DFT results

Within r²SCAN, AgCu$_{3}$Pd$_{12}$ in #123 is found to have a formation enthalpy of -0.1 eV per atom.

CrMnSi$_{2}$Y in #119 was studied in r²SCAN, where its formation enthalpy equals -0.6 eV per atom.

Within r²SCAN, SnTi$_{3}$ in #223 is found to have a formation enthalpy of -0.3 eV per atom.

La$_{6}$Mg$_{4}$Pd$_{13}$ in #229 was studied in r²SCAN, where its formation enthalpy equals -0.8 eV per atom.

Within r²SCAN, Ba$_{4}$Bi$_{3}$LaO$_{12}$ in #229 is found to have a formation enthalpy of -2.2 eV per atom.

Within r²SCAN, F$_{8}$OsTl$_{3}$ in #186 is found to have a formation enthalpy of -2.0 eV per atom.

Within r²SCAN, FeMg$_{2}$Rh$_{3}$ in #123 is found to have a formation enthalpy of -0.4 eV per atom.

HfN$_{4}$ScY$_{2}$ in #10 was studied in r²SCAN, where its formation enthalpy equals -2.0 eV per atom.

Within r²SCAN, Al$_{2}$Au$_{3}$Ca$_{2}$ in #63 is found to have a formation enthalpy of -0.8 eV per atom.

AgCa$_{2}$ in #62 was studied in r²SCAN, where its formation enthalpy equals -0.2 eV per atom.

ordered Hf$_{0.25}$Ti$_{0.75}$N in #221 was studied in r²SCAN, where its formation enthalpy equals -1.9 eV per atom.

Within r2SCAN+rVV10, Cl$_{2}$IIn$_{3}$ in #139 is found to have a formation enthalpy of -0.7 eV per atom.

GaO$_{4}$Zn$_{3}$ in #121 was studied in r²SCAN, where its formation enthalpy equals -1.6 eV per atom.

Ca6Au5As in Immm was studied in r²SCAN, where its formation enthalpy equals -0.9 eV per atom.

NaZrVO5 in C2/c was studied in r²SCAN, where its formation enthalpy equals -2.9 eV per atom.

Within r²SCAN, Dy$_{3}$Ga$_{9}$Pt$_{2}$ in #71 is found to have a formation enthalpy of -0.8 eV per atom.

Mg3Ag4Al in R-3m was studied in r²SCAN, where its formation enthalpy equals -0.2 eV per atom.

Within r²SCAN, Ag$_{5}$S$_{4}$Y in #71 is found to have a formation enthalpy of -0.6 eV per atom.

B$_{4}$C$_{3}$Rh$_{4}$Y$_{3}$ in #139 was studied in r²SCAN, where its formation enthalpy equals -0.6 eV per atom.

Li2Ag4InGa in P4/mmm was studied in r²SCAN, where its formation enthalpy equals -0.2 eV per atom.

Al$_{3}$Hf$_{2}$Ti in #194 was studied in r²SCAN, where its formation enthalpy equals -0.4 eV per atom.

Within r²SCAN, Cu$_{2}$Sn in #129 is found to have a formation enthalpy of 0.0 eV per atom.

Within r2SCAN+rVV10, AgRbSe$_{4}$ in #19 is found to have a formation enthalpy of -0.5 eV per atom.

Ti2CuAu2 in C2/m was studied in r²SCAN, where its formation enthalpy equals -0.3 eV per atom.

Cl$_{5}$KPb$_{2}$ in #14 was studied in r2SCAN+rVV10, where its formation enthalpy equals -1.7 eV per atom.

Co$_{2}$MnSc$_{2}$ in #71 was studied in r²SCAN, where its formation enthalpy equals -0.2 eV per atom.

Al$_{3}$Cr$_{2}$Fe$_{3}$ in #71 was studied in r²SCAN, where its formation enthalpy equals -0.1 eV per atom.

Within r²SCAN, Cs2RaZn3F12 in R-3m is found to have a formation enthalpy of -2.7 eV per atom.

Ba$_{3}$InMg in #63 was studied in r²SCAN, where its formation enthalpy equals -0.3 eV per atom.

Within r²SCAN, Pt$_{7}$Zr in #139 is found to have a formation enthalpy of -0.6 eV per atom.

Within r2SCAN+U+rVV10, cubic perovskite TlMnCl3 in Pm-3m is found to have a formation enthalpy of -1.5 eV per atom.

Within r²SCAN, Au$_{6}$NiZn in #123 is found to have a formation enthalpy of 0.0 eV per atom.